Calculated properties

Q: What does r2SCAN-D4//ωB97X-D3(BJ) give for gaseous Mo(CH3O)I3 (remark: the singlet is spin-contaminated, so the true gap may be twice this)?
A: The singlet–triplet gap (ES − ET) is 37.6 kJ/mol.